We ran r2SCAN on a N self-interstitial (Nᵢ) in w-aluminum nitride (Cs-symmetric defect, net charge -3) and found that its bond length N-Al (the shortest at the defect) is 1.782 Å and its net spin moment is 0 μB.